Simulation summary

rhombohedral ZrI2 (space group R-3m) / r2SCAN+rVV10 / E_form -1.02 eV atom⁻¹ [expt.: ZrI2 (phase not stated): formation enthalpy -259.41 kJ/mol (298 K)]
(103)-oriented tetragonal TaW2Si6 surface (space group I4/mmm) / r2SCAN meta-GGA / surface formation energy 2.25 J m-2
cubic Cs2In2O3 (space group P213) / r2SCAN+rVV10 / calculated density 5.72 g/cc / energy above the lowest-energy combination of other phases 30 meV atom⁻¹ / energy of cohesion 3.74 eV atom⁻¹
orthorhombic Ba3Pt (space group Pnma) / r2SCAN meta-GGA / volume per atom 45.2 Å³/atom
InSiPS (space group P63mc) / r2SCAN+rVV10 / E_form -0.34 eV atom⁻¹
orthorhombic ZnRu2Te5 (space group Imm2) / HSE06 hybrid DFT / calculated band-gap energy 1.07 eV
hexagonal HgMoTe2 (space group P-6m2) / r2SCAN+rVV10 / E_form -0.20 eV atom⁻¹
orthorhombic RuVO4 (space group Cmmm) / r2SCAN meta-GGA / net magnetization 0.15 μB/atom
AlSb (space group F-43m), carriers: electrons / PBEsol, with HSE06's band energies / electron mobility along the highest-mobility axis (full matrix elements) 350 cm2/V·s / product of the electron mobility and the 3/2 power of the relative DOS effective mass 540 cm2/V·s / electron momentum scattering time 70 fs / magnitude of the Seebeck coefficient at an electron concentration of 10¹⁸ cm⁻³ in that model 460 uV/K / acoustic-mode share of the resistance to electron transport, to the nearest 5 percent 35 % / electron density-of-states effective mass (HSE06) 1.33 m_e
CdAs2 (space group Pna21) / r2SCAN+rVV10 / volume per atom 27.1 Å³/atom
(01-12)-oriented trigonal HfNb5 surface (space group P-3m1) / r2SCAN+rVV10 / work function 3.70 eV
tetragonal KSrBi2O6 (space group I-42m) / r2SCAN meta-GGA / smallest principal value of ħω_p 3.40 eV / ratio of the second-largest to the largest principal plasma energy 0.88 / solar absorption efficiency of a flat surface 62 % / luminous transmittance in daylight (10 nm film) 79 % / −ε_1/ε_2 at 633 nm 0.00 / reflectance R at λ = 633 nm 10 %
(012)-oriented orthorhombic FeSeS surface (space group Pmn21), non-spin-polarized / r2SCAN+rVV10 (remark: may be polar) / surface formation energy 1.33 J m-2
tetragonal Ag2CdGeTe4 (space group I-4), temperature: 900, bands: hse06, carriers: holes, doping: 19 / r2SCAN's bands fitted to HSE06's (with spin-orbit coupling) / E_g used (HSE06+SOC) 0.58 eV
(001)-oriented monoclinic Si7As5 surface (space group P2/m) / r2SCAN meta-GGA / work function 5.05 eV
W4PCl11 (space group C2/m) / r2SCAN+U+rVV10 / lowest Γ-point optical phonon frequency across both magnetic orders 10 cm^-1 / Γ-point spin-phonon shift 76 cm^-1
tetragonal CuMnS2 (space group I-42d) / r2SCAN meta-GGA / net magnetization 1.00 μB/atom
hexagonal Lu2PdSi3 (space group P63/mmc) / r2SCAN meta-GGA / E_form -0.86 eV atom⁻¹
PdF2-type CoF2, temperature: 300 / Boltzmann equation in r2SCAN (remark: without scattering by spins) / directionally averaged lattice thermal conductivity κ_L at room temperature from the r2SCAN phonon BTE 5.39 W/m·K / κ_lat along the lowest-conductivity axis (T = 300 K, BTE, r²SCAN) 5.39 W/m·K / κ_ph anisotropy ratio (max/min, 300 K, r2SCAN-BTE) 1.00
triclinic Nb2Mo2O11 (space group P-1) / r2SCAN+U / E_form -2.41 eV atom⁻¹
NaCl-type ZrAs / r2SCAN+rVV10 / E_form -1.29 eV atom⁻¹
(21-1)-oriented monoclinic KVCl6 surface (space group C2/c) / r2SCAN+rVV10 / surface formation energy 0.21 J m-2
AgWO3 (space group Pm-3m), (210) surface / r2SCAN meta-GGA / surface formation energy 1.01 J m-2
rhombohedral BaPt2Au (space group R-3m) / r2SCAN meta-GGA / E_form -0.64 eV atom⁻¹
rhombohedral NaInS2 (space group R-3m) / HSE06 hybrid DFT / calculated band-gap energy 2.80 eV [expt.: band gap 2.3 eV]
beta1-Cu3Al (space group Fm-3m), (110) surface / r2SCAN meta-GGA / surface formation energy 1.59 J m-2
trigonal Al2Nb6O11 (space group P-3m1), temperature: 300, grain: 50 / Boltzmann equation in r2SCAN / directionally averaged lattice thermal conductivity κ_L at room temperature from the r2SCAN phonon BTE 25.57 W/m·K / κ_lat along the lowest-conductivity axis (T = 300 K, BTE, r²SCAN) 17.78 W/m·K / κ_ph anisotropy ratio (max/min, 300 K, r2SCAN-BTE) 1.66 / mean relative spectral width of the phonon modes at room temperature from Boltzmann transport theory at the r²SCAN level 0.78 % / off-diagonal fraction κ_OD/κ_L at room temperature (BTE, r2SCAN) 1.04 % / r2SCAN orientationally averaged lattice thermal conductivity κ_lat for 50 nm grains at room temperature 7.5 W/m·K
(111)-oriented tetragonal LiCaZn3Al4 surface (space group P4/mmm) / GGA-PBEsol / surface formation energy 1.00 J m-2
zircon-type ScVO4 (space group I41/amd), gap: HSE06, wavelength: 193, period: 100, width: 30, height: 150 / Meep, on r2SCAN with the gap of HSE06 / polarization extinction ratio (PER) of the wire grid at 193 nm 35.4 dB / WGP transmittance at 193 nm 24 %
hexagonal Ca4Ta3NbN8 (space group P63/mmc) / r2SCAN meta-GGA (remark: the magnetic order is undecided) / net magnetization 0.14 μB/atom
triclinic Ga2GeO5 (space group P-1) / HSE06 hybrid DFT / BTE-calculated κ_latt in the direction of easiest heat flow at room temperature (DFT-HSE06) 10.18 W/m·K
monoclinic NaLiSi2 (space group C2/c) / r2SCAN meta-GGA / calculated density 1.62 g/cc / energy of cohesion 3.07 eV atom⁻¹